Computed values

Task: estimate the optB88-vdW result for ZrTaHf₂S₈ in P3m1.
Answer: theoretical electronic band gap 0.0 eV

Q: What does r²SCAN give for ordered Mg₀.₄Cd₀.₄Zn₀.₂Se in P1 (with the lattice vectors of Mg₂Cd₂ZnS₅)?
A: The theoretical electronic band gap is 2.5 eV.